| crystal | symmetry | method | enthalpy of formation [eV atom⁻¹] |
|---|---|---|---|
| Sn7SSe5Te | R3m | DFT (PBEsol) | -0.43 |
| SrCa3V2O8 | No. 38 | DFT (PBEsol) | -2.90 |